rhombohedral sodium chloride (NaCl3) (R-3m) was studied in GW (G0W0@PBE), where its calculated lowest direct band-gap energy E_dir equals 5.350 eV.

Within HSE06, Ca2USb2O10 (C2/m) is found to have a calculated lowest direct band-gap energy E_dir of 4.307 eV.